DFT results

At the LAK ΔSCF on r²SCAN geometries level, an O atom (neighbours Ga at 1.80 Å (which has 4 O), In at 2.17 Å (5 O), In at 2.29 Å (5 O)) in reduced-density amorphous InGaZnO4 (ρ = 4.75 g cm⁻³) (no defects, quench #6) (remark: not checked against measurements; a learned potential made the glass) shows an O 1s core-level shift (CLS) from the mean O binding energy in the pristine film of -0.33 eV.